According to r²SCAN, tetragonal V2Sc2Ge2C (I4/mmm) has an electrons per atom (filled shells, Ge 4p) of 3.3, a band centre from the Fermi level (filled shells, Ge 4p) of -2.83 eV, an electrons per atom (filled shells, C 2p) of 3.3 and a band centre from the Fermi level (filled shells, C 2p) of -4.14 eV.
At the r²SCAN level, orthorhombic Rh3Sr3As2 (Pnma) shows an electrons per atom (filled shells, Rh 4d) of 8.7, a band centre from the Fermi level (filled shells, Rh 4d) of -2.18 eV, an electrons per atom (filled shells, As 4s) of 1.6, a band centre from the Fermi level (filled shells, As 4s) of -11.66 eV, an electrons per atom (filled shells, As 4p) of 3.9 and a band centre from the Fermi level (filled shells, As 4p) of -3.86 eV.
According to r2SCAN+rVV10, monoclinic HAsTeO5 (P21/c) has an electrons per atom (filled shells, Te 5s) of 1.5, a band centre from the valence band top (filled shells, Te 5s) of -8.14 eV, an electrons per atom (filled shells, Te 5p) of 1.8, a band centre from the valence band top (filled shells, Te 5p) of -4.79 eV, an electrons per atom (filled shells, O 2p) of 5.0 and a band centre from the valence band top (filled shells, O 2p) of -2.99 eV.
At the r²SCAN level, tetragonal Sn4Cu (P4/mmm) shows an electrons per atom (filled shells, Cu 3d) of 9.7, a band centre from the Fermi level (filled shells, Cu 3d) of -3.67 eV, an electrons per atom (filled shells, Sn 5s) of 1.5, a band centre from the Fermi level (filled shells, Sn 5s) of -7.14 eV, an electrons per atom (filled shells, Sn 5p) of 2.5 and a band centre from the Fermi level (filled shells, Sn 5p) of -3.35 eV.
According to r2SCAN+U, CrV3(PO4)6 (R3) has an electrons per atom (filled shells, O 2p) of 4.9 and a band centre from the valence band top (filled shells, O 2p) of -3.72 eV.
According to r²SCAN, trigonal SnTl2F6 (P-3m1) has an electrons per atom (filled shells, Sn 5p) of 0.7, a band centre from the valence band top (filled shells, Sn 5p) of -3.90 eV, an electrons per atom (filled shells, F 2p) of 5.6 and a band centre from the valence band top (filled shells, F 2p) of -2.37 eV.
According to r2SCAN+rVV10, orthorhombic HfBeRb2Se4 (Fddd) has an electrons per atom (filled shells, Rb 4p) of 6.0, a band centre from the valence band top (filled shells, Rb 4p) of -10.72 eV, an electrons per atom (filled shells, Hf 5d) of 2.8, an electrons per atom (filled shells, Se 4p) of 4.7 and a band centre from the valence band top (filled shells, Se 4p) of -1.82 eV.
At the r2SCAN+rVV10 level, orthorhombic ordered Cs2AgSb0.5P0.5 (Amm2) shows an electrons per atom (filled shells, Sb 5p) of 4.6, a band centre from the valence band top (filled shells, Sb 5p) of -1.01 eV, an electrons per atom (filled shells, P 3p) of 4.6 and a band centre from the valence band top (filled shells, P 3p) of -1.09 eV.
According to r²SCAN, monoclinic Pt2Ca8Si (Cm) has an electrons per atom (filled shells, Pt 5d) of 9.5, a band centre from the Fermi level (filled shells, Pt 5d) of -3.10 eV, an electrons per atom (filled shells, Si 3p) of 4.3 and a band centre from the Fermi level (filled shells, Si 3p) of -1.61 eV.
At the r2SCAN+rVV10 level, orthorhombic BaFrSb (Pnma) shows an electrons per atom (filled shells, Ba 5p) of 6.0, a band centre from the valence band top (filled shells, Ba 5p) of -13.41 eV, an electrons per atom (filled shells, Sb 5s) of 1.8, a band centre from the valence band top (filled shells, Sb 5s) of -7.29 eV, an electrons per atom (filled shells, Sb 5p) of 4.9 and a band centre from the valence band top (filled shells, Sb 5p) of -0.54 eV.
According to r2SCAN+U, monoclinic Na2Ni3P2O10H2 (C2/m) has an electrons per atom (filled shells, O 2p) of 5.1 and a band centre from the valence band top (filled shells, O 2p) of -3.46 eV.
According to r²SCAN, rhombohedral In2Au3Li3 (R3m) has an electrons per atom (filled shells, Au 5d) of 9.7, a band centre from the Fermi level (filled shells, Au 5d) of -4.80 eV, an electrons per atom (filled shells, In 5s) of 1.4, a band centre from the Fermi level (filled shells, In 5s) of -5.96 eV, an electrons per atom (filled shells, In 5p) of 2.7 and a band centre from the Fermi level (filled shells, In 5p) of -3.03 eV.
At the r²SCAN level, PbOsO3 (Fd-3m) shows an electrons per atom (filled shells, O 2p) of 4.9 and a band centre from the Fermi level (filled shells, O 2p) of -5.39 eV.
At the r²SCAN level, cubic Zn3Hf3N (Fd-3m) shows an electrons per atom (filled shells, Hf 5d) of 3.2, a band centre from the Fermi level (filled shells, Hf 5d) of -2.44 eV, an electrons per atom (filled shells, Zn 3d) of 9.9, a band centre from the Fermi level (filled shells, Zn 3d) of -7.50 eV, an electrons per atom (filled shells, N 2p) of 4.1 and a band centre from the Fermi level (filled shells, N 2p) of -5.39 eV.
According to r²SCAN, tetragonal Sn2Cu2Th (P4/nmm) has an electrons per atom (filled shells, Sn 5s) of 1.4, a band centre from the Fermi level (filled shells, Sn 5s) of -8.14 eV, an electrons per atom (filled shells, Sn 5p) of 3.0 and a band centre from the Fermi level (filled shells, Sn 5p) of -3.48 eV.
At the r2SCAN+rVV10 level, Ag2HgI4 (I-4) shows an electrons per atom (filled shells, Ag 4d) of 9.9, a band centre from the valence band top (filled shells, Ag 4d) of -2.90 eV, an electrons per atom (filled shells, Hg 5d) of 10, a band centre from the valence band top (filled shells, Hg 5d) of -6.59 eV, an electrons per atom (filled shells, I 5p) of 5.4 and a band centre from the valence band top (filled shells, I 5p) of -2.19 eV.
According to r2SCAN+rVV10, monoclinic C12H14N2O6S (C2/c) has an electrons per atom (filled shells, C 2p) of 2.7, a band centre from the valence band top (filled shells, C 2p) of -5.03 eV, an electrons per atom (filled shells, H 1s) of 0.7, a band centre from the valence band top (filled shells, H 1s) of -5.24 eV, an electrons per atom (filled shells, O 2p) of 4.6 and a band centre from the valence band top (filled shells, O 2p) of -4.28 eV.
According to r²SCAN, tetragonal Ni9Ti2Sc (P4/mmm) has an electrons per atom (filled shells, Sc 3d) of 2.1, a band centre from the Fermi level (filled shells, Sc 3d) of -2.55 eV, an electrons per atom (filled shells, Ti 3d) of 3.0, a band centre from the Fermi level (filled shells, Ti 3d) of -2.70 eV, an electrons per atom (filled shells, Ni 3d) of 8.9 and a band centre from the Fermi level (filled shells, Ni 3d) of -1.95 eV.
According to r2SCAN+rVV10, orthorhombic YCl2F (Immm) has an electrons per atom (filled shells, Y 4d) of 1.1, a band centre from the valence band top (filled shells, Y 4d) of -2.18 eV, an electrons per atom (filled shells, Cl 3p) of 5.4, a band centre from the valence band top (filled shells, Cl 3p) of -1.03 eV, an electrons per atom (filled shells, F 2p) of 5.6 and a band centre from the valence band top (filled shells, F 2p) of -3.28 eV.
At the r²SCAN level, tetragonal CrSi2 (chromium disilicide) (I4/mmm) shows an electrons per atom (filled shells, Cr 3d) of 5.6, a band centre from the Fermi level (filled shells, Cr 3d) of -2.26 eV, an electrons per atom (filled shells, Si 3p) of 2.7 and a band centre from the Fermi level (filled shells, Si 3p) of -5.24 eV.
According to r2SCAN+rVV10, Tl3Pr2AcS6 (C2/m) has an electrons per atom (filled shells, Tl 6s) of 1.9, a band centre from the valence band top (filled shells, Tl 6s) of -4.32 eV, an electrons per atom (filled shells, Tl 6p) of 0.9, an electrons per atom (filled shells, Pr 5d) of 1.8, an electrons per atom (filled shells, Ac 6d) of 1.8 and an electrons per atom (filled shells, Ac 5f) of 0.5.
According to r2SCAN+U, triclinic TiCrO3 (P1) has an electrons per atom (filled shells, Cr 3d) of 4.1, a band centre from the valence band top (filled shells, Cr 3d) of -3.77 eV, an electrons per atom (filled shells, Ti 3d) of 2.1, a band centre from the valence band top (filled shells, Ti 3d) of -3.45 eV, an electrons per atom (filled shells, O 2p) of 5.0 and a band centre from the valence band top (filled shells, O 2p) of -5.20 eV.
According to r2SCAN+rVV10, monoclinic ordered AgInTe1.5S0.5 (C2) has an electrons per atom (filled shells, Ag 4d) of 9.9, a band centre from the valence band top (filled shells, Ag 4d) of -3.66 eV, an electrons per atom (filled shells, In 5s) of 1.1, a band centre from the valence band top (filled shells, In 5s) of -6.27 eV, an electrons per atom (filled shells, In 5p) of 1.7 and an electrons per atom (filled shells, Te 5s) of 1.7.
According to r²SCAN, hexagonal ordered Ti2Hg0.5Cd0.5N (P-6m2) has an electrons per atom (filled shells, Ti 3d) of 2.8, a band centre from the Fermi level (filled shells, Ti 3d) of -2.35 eV, an electrons per atom (filled shells, Hg 5d) of 9.9, a band centre from the Fermi level (filled shells, Hg 5d) of -7.65 eV, an electrons per atom (filled shells, Cd 4d) of 9.9 and a band centre from the Fermi level (filled shells, Cd 4d) of -8.85 eV.
At the r2SCAN+rVV10 level, orthorhombic Sn2CaSb2 (Cmcm) shows an electrons per atom (filled shells, Sb 5p) of 3.7 and a band centre from the Fermi level (filled shells, Sb 5p) of -2.59 eV.
At the r²SCAN level, orthorhombic MgK2SiO4 (Pca21) shows an electrons per atom (filled shells, K 3p) of 6.0, a band centre from the valence band top (filled shells, K 3p) of -12.04 eV, an electrons per atom (filled shells, Si 3p) of 0.9, a band centre from the valence band top (filled shells, Si 3p) of -3.24 eV, an electrons per atom (filled shells, O 2p) of 5.3 and a band centre from the valence band top (filled shells, O 2p) of -1.74 eV.
According to r²SCAN, NbMnAu2 (P4/mmm) has an electrons per atom (filled shells, Nb 4d) of 4.4, a band centre from the Fermi level (filled shells, Nb 4d) of -2.17 eV, an electrons per atom (filled shells, Mn 3d) of 5.5, a band centre from the Fermi level (filled shells, Mn 3d) of -3.67 eV, an electrons per atom (filled shells, Au 5d) of 9.6 and a band centre from the Fermi level (filled shells, Au 5d) of -5.27 eV.
According to r²SCAN, monoclinic Ag2Cl2F (Cc) has an electrons per atom (filled shells, Ag 4d) of 9.7, a band centre from the Fermi level (filled shells, Ag 4d) of -2.56 eV, an electrons per atom (filled shells, Cl 3p) of 5.5, a band centre from the Fermi level (filled shells, Cl 3p) of -3.15 eV, an electrons per atom (filled shells, F 2p) of 5.7 and a band centre from the Fermi level (filled shells, F 2p) of -3.14 eV.
At the r²SCAN level, hexagonal GaFe3Zr2 (P63/mmc) shows an electrons per atom (filled shells, Zr 4d) of 3.2, a band centre from the Fermi level (filled shells, Zr 4d) of -2.07 eV, an electrons per atom (filled shells, Fe 3d) of 6.7, a band centre from the Fermi level (filled shells, Fe 3d) of -2.45 eV, an electrons per atom (filled shells, Ga 4s) of 1.2 and a band centre from the Fermi level (filled shells, Ga 4s) of -7.25 eV.
At the r²SCAN level, tetragonal PtNiBaGe2 (I-4m2) shows an electrons per atom (filled shells, Ge 4s) of 1.6, a band centre from the Fermi level (filled shells, Ge 4s) of -8.84 eV, an electrons per atom (filled shells, Ge 4p) of 3.2 and a band centre from the Fermi level (filled shells, Ge 4p) of -3.24 eV.
According to r2SCAN+U, monoclinic Co2(OH)3Cl (cobalt hydroxychloride) (C2/m) has an electrons per atom (filled shells, Cl 3p) of 5.6 and a band centre from the valence band top (filled shells, Cl 3p) of -3.15 eV.
According to r2SCAN+U, orthorhombic PaCr2ZnO8 (F222) has an electrons per atom (filled shells, Pa 5f) of 1.4, a band centre from the valence band top (filled shells, Pa 5f) of -3.62 eV, an electrons per atom (filled shells, O 2p) of 4.7 and a band centre from the valence band top (filled shells, O 2p) of -3.96 eV.